Crystal, Symmetry, Case, Theory, Result
chalcopyrite LiInSe2, -, -, HSE06, formation energy -1.01 eV/atom
H7 Mn4, No. 215, -, r2SCAN+rVV10, bulk modulus 132 GPa
Cl6 Li2 Ti1, No. 162, -, r2SCAN+rVV10, formation energy -2.00 eV/atom
Ca2 Cd1 Sb2, No. 62, "temperature: 900, bands: hse06, doping: 19", "Boltzmann transport with scattering in proportion to the density of states (r2SCAN's bands fitted to HSE06's, with spin-orbit coupling)", "Seebeck coefficient with 10¹⁹ electrons per cm³ at 900 K, with scattering in proportion to the density of states -238 μV/K; Seebeck coefficient with 10¹⁹ holes per cm³ at 900 K, with scattering in proportion to the density of states 198 μV/K"
Mg2Ir6B, Fm-3m, -, PBEsol, magnetic moment 0.00 μB/atom
ordered HgGe0.5Si0.5P2, No. 82, -, HSE06, calculated band gap 1.42 eV
stannite Cu2ZnSiS4, No. 121, -, Boltzmann equation in r2SCAN, "share of the lattice thermal conductivity that is tunnelling between modes at 300 K by the Boltzmann equation in r2SCAN 2.00 %; ratio of the best direction's lattice thermal conductivity to the worst's at 300 K by the Boltzmann equation in r2SCAN 1.14; lattice thermal conductivity in its worst direction at 300 K by the Boltzmann equation in r2SCAN 7.02 W/(m K); mean width of the phonons, as a share of their frequency, at 300 K by the Boltzmann equation in r2SCAN 2.30 %; mean lattice thermal conductivity in r2SCAN at 300 K 7.7 W/(m K)"
Ga4 Ge1 Sb2 Te1, No. 121, -, "HSE06 with spin-orbit coupling where it matters, over all directions", electron effective mass 0.09 m_e